Calculated properties

compound, symmetry, system, method, remark, result
HCHO* → HCO* + H* on Mo(111), -, -, optB88-vdW//rev-vdW-DF2, not checked against measurements, reaction energy with each species adsorbed separately 0.11 eV
amorphous In-Ga-Zn oxide (In:Ga:Zn = 10:1:1), -, "O atom (bonded to 3 In and 1 Ga; 2.72 Å from the defect) at interstitial H (charge -1; as a hydroxyl; nearest metals In at 2.6 Å, Ga at 2.6 Å, Ga at 2.8 Å, In at 2.8 Å and In at 3.1 Å)", r2SCAN, "such values missed their lab check; a learned potential made the glass; it may ionize in a larger cell; metals trap two of the electrons, and in HSE06 such forms are almost never as stable as charge +1; includes a lasting rearrangement of the glass", ¹⁷O NMR quadrupolar coupling parameter C_Q -2.49 MHz; EFG tensor asymmetry 0.68
InGaZnO4, P2/m, "N on O's site next to Zn on Ga's site, Ga and Zn ordered in rows, charge +3, spin 1/2, on the O site with 1 Ga and 3 In at a mean 2.15 Å, about C1 symmetry, nucleus: O with 1 N at 1.34 Å, 1 Zn at 2.10 Å and 1 In at 2.32 Å, 1.34 Å from the atom with the most spin", r2SCAN on HSE06 geometries, -, ¹⁷O quadrupolar coupling constant CQ -11.3 MHz; net unpaired spin inside the atomic Voronoi polyhedron 0.177 electrons
W segregated at the Σ5 (210)[001] symmetric tilt grain boundary in fcc Rh, -, one solute atom per 0.81 nm², RPBE, only its sign in r2SCAN was checked against measurements, "Δ(2γ_int) per solute atom in the Rice-Wang model, solute at its most stable site on either fracture surface (negative = embrittling) -0.20 eV"
"TiN(111), with a full layer of O in the places of the next N, and H on one O in three", -, "surface Ti atom (bonded to 3 O, and to 2 F and N of the adsorbate; 0.9 Å above the adsorbate-free surface's top heavy atom) beside reacted NF3 (split into F2N (on Ti) and F (on Ti)), coverage 1.08 per nm²", RPBE ΔSCF on r2SCAN+rVV10 geometries, "its lab check passed, but had no case like this; an idealized termination; its calibration, in a metal, may not carry over; other products may be lower", "Ti 2p3/2 binding energy (referenced to the Fermi level, calibrated to one measured line) 456.06 eV"
aqueous-phase Ge–Si bond scission by HF + H3O⁺ in the SiGe model cluster GeH2(SiH3)-SiH3, -, "3 further explicit waters, etchant at 1 mol/L, its parts already together, direct path with no adduct", PBE0-D3(BJ)/SMD//B3LYP-D4, this method missed its lab check; ωB97M-V's barriers for Ge and SiGe are far above those from measured etch rates, activation free energy at 25 °C (largest rise from the reactants or any earlier minimum) 242.6 kJ mol⁻¹; common logarithm of the transition-state theory (TST) rate per bond per second with 1 molar pre-associated etchant at 25 °C -29.7
the gas-phase dissociative electron attachment e⁻ + Ta(NtBu)(NEtMe)3 → Ta(NtBu)(NEtMe)2⁻ + NEtMe, -, -, B2GP-PLYP-D3(BJ)//ωB97X-D3(BJ), not checked against measurements, "Eth (thermochemical, 0 K) 3.61 eV"
N2 adsorbed on Ru(0001) precovered with 9.8 NH per nm², -, 1.02 nm² cell, RPBE//rev-vdW-DF2, "the same calculation in rev-vdW-DF2 missed its lab check on clean surfaces; the layer rearranges into a higher form than its reference, and a lower one may exist", ΔE_ads (negative for stable adsorption) 0.26 eV; ΔE_ads relative to the clean surface (positive = weaker adsorption) 0.57 eV
amorphous In-Ga-Zn oxide (In:Ga:Zn = 5:1:3), -, "O atom (bonded to 2 In and 2 Zn at 1.89 to 2.29 Å), defect-free, quenched sample 4", LAK on r2SCAN geometries, such values missed their lab check; a learned potential made the glass, ¹⁷O NMR quadrupolar coupling parameter C_Q 1.65 MHz
free-standing (101) slab of tetragonal (P42/nmc) HfO2 with 5 cation layers, -, "indexed on a 3.6 × 3.6 × 5.2 Å cell, with 5 H2O taken up on each face per 45 Å² cell", r2SCAN+rVV10, not checked against measurements; it may have no barrier to the lower form; only metastable, "average Bader charge on the cations of cation plane 1, counting inwards from the surface (mean of the two sides) 2.67 e; average Bader charge on the cations of cation plane 2, counting inwards from the surface (mean of the two sides) 2.67 e; average Bader charge on the cations of cation plane 3, counting inwards from the surface (mean of the two sides) 2.67 e"
amorphous indium gallium oxide with an atomic In:Ga ratio of 3:1, -, "O atom (bonded to 3 In at 2.05 to 2.14 Å), defect-free, quenched sample 2", r2SCAN, such values missed their lab check; a learned potential made the glass, ¹⁷O NMR quadrupolar coupling parameter C_Q 4.89 MHz; EFG tensor asymmetry 0.46
amorphous SiO2 with an areal fluorine density of 4.1 atoms/nm², -, "etch step (*O)SiF3 + CF2(g) → SiF3-CF2-*O (CF2 inserting into the Si-O back bond; once the site has reacted with 1 HF), at a site with one Si that starts bonded to F at 1.56, F at 1.57, F at 1.57 and O at 1.61 Å, whose 1.61 Å bond breaks, 1.45 nm² cell", HSE06-D3(BJ)//r2SCAN+rVV10, "not checked against measurements; one patch of a glass that a learned potential made; one site of one small amorphous model; the surface is metastable, as it has a lower form", E_ads of the reactant (negative if bound) -0.17 eV; product energy relative to the separated reactants -0.98 eV